Calculated properties

We ran PBEsol ΔSCF on r2SCAN+rVV10 geometries on a Hf atom (in C11H13Hf; bonded to 11 C, and to O of the surface) of the adsorbed product of the step O-H* + HfCp2Me2 → O-Hf(C5H5)2Me* + CH4 on hydroxyl-covered monoclinic HfO2(-111) with OH densities of 2.3 nm⁻² (terminal) and 2.3 nm⁻² (bridging) (areal coverage of 0.76 per square nanometer) (remark: not checked against measurements; the product may have lower forms; less sure for a transition metal in a compound) and found that its core-level Hf 4f7/2 binding-energy shift (relative to Hf bonded to 12 C in gaseous HfCp2Me2) is -0.38 eV.